Simulation summary

1. trigonal RhRuNbO6 (space group #163): r2SCAN G 96.6 GPa, Young's modulus 257 GPa, Poisson ratio (ν) 0.33, density 6.77 g/cm³, inverse volume compressibility 248 GPa, universal anisotropic index 1.2
2. tetragonal Y2AlSi2 (space group #127): r2SCAN ħω_p 3.40 eV, root mean square (RMS) electron velocity on the Fermi surface 5.48 ×10⁵ m/s, resistivity–mean free path product (ρλ) 24.3 ×10⁻¹⁶ Ω m², minimum unscreened plasma frequency 3.23 eV, ωp,max 3.70 eV, ρλ along the most favorable axis 19.8 ×10⁻¹⁶ Ω m²
3. KAg2InCl6 (space group R3): r2SCAN+rVV10 number of electrons in occupied 5p states per In atom 1.4, number of electrons in occupied 3p states per Cl atom 5.5, chlorine 3p band centre (filled states only, valence band top at zero) -2.84 eV
4. AuIn (space group Cmcm): r2SCAN atomic volume 21 A^3/atom
5. orthorhombic Zr3Cu5Al6 (space group #59): r2SCAN ħω_p 2.46 eV, root mean square (RMS) electron velocity on the Fermi surface 2.58 ×10⁵ m/s, resistivity–mean free path product (ρλ) 23.6 ×10⁻¹⁶ Ω m², minimum unscreened plasma frequency 1.90 eV, ωp,max 2.85 eV, ρλ along the most favorable axis 18.5 ×10⁻¹⁶ Ω m²
6. monoclinic Ba5Sb2P (space group #15): r2SCAN+rVV10 calculated band gap including spin-orbit coupling 0.00 eV
7. BaYSn3 (space group Cmcm): r2SCAN (ρλ)_max (worst transport axis) 64.5 ×10⁻¹⁶ Ω m²
8. RbNaWS4 (space group P21/m): r2SCAN+rVV10 electron effective mass along b 0.60 m0, electron effective mass along an axis tilted 12 degrees from [10−1] 1.4 m0, electron effective mass along an axis tilted 6 degrees from [101] 2.3 m0
9. KMgCrBr6 (space group P-31c): r2SCAN with spin–orbit coupling local orbital moment on Cr for spin quantisation along the c axis 0.013 μ_B, local orbital moment on Br for spin quantisation along the c axis 0.002 μ_B, orbital moment μL of Cr with magnetisation parallel to [1 −1 0] 0.012 μ_B, orbital moment μL of Br with magnetisation parallel to [1 −1 0] 0.002 μ_B
10. orthorhombic Sc2O2BrCl (space group #25): HSE06 calculated min. direct gap 4.99 eV, calculated band gap including spin-orbit coupling 4.86 eV
11. rhombohedral Y8P3OSe4 (space group #166): r2SCAN (ρλ)_max (worst transport axis) 37.9 ×10⁻¹⁶ Ω m²
12. tetragonal LuPuO4 (space group #123): r2SCAN calculated min. direct gap 0.55 eV, calculated band gap including spin-orbit coupling 0.33 eV